compound, symmetry, case, method, result
Ni8Mg2LuCa, R3m, -, r²SCAN, density 7.38 g/cm³; energy above competing phases 5 meV/atom; cohesive energy 4.17 eV/atom; states at Fermi level 0.88 per eV per atom
vanadium(II) chloride, Pnn2, element: V, r2SCAN+U+V, mean U by linear response in r2SCAN 4.99 eV; mean V to the ligands by linear response in r2SCAN 0.19 eV
AlCdLiF6, P312, -, r2SCAN+rVV10, density 3.87 g/cm³; cohesive energy 4.49 eV/atom
Pb3TlO4, P4mm, -, r²SCAN, net moment 0.00 μB/atom
Hf2NiTe2, I4/mmm, -, r2SCAN+rVV10, net moment 0.00 μB/atom
Sc2ZrFe, Cmcm, -, LDA, energy of formation -0.13 eV/atom
Zn2CuCa2Sb3, P-3m1, -, HSE, computed band gap 0.14 eV
half-Heusler BiRhTi, -, -, r²SCAN, density 9.88 g/cm³; energy above competing phases -60 meV/atom; cohesive energy 4.74 eV/atom
sodium lanthanum sulfide, P63/mmc, -, GW (G₀W₀@r2SCAN), computed band gap 3.64 eV
CoZnGe, Fddd, -, r²SCAN, density 7.93 g/cm³; energy above competing phases 65 meV/atom; cohesive energy 3.38 eV/atom; states at Fermi level 0.38 per eV per atom
PaAlO4, I41/amd, -, r²SCAN, computed least direct gap 3.28 eV
ordered LuI1.25Cl1.75, C2, -, HSE, computed band gap 4.33 eV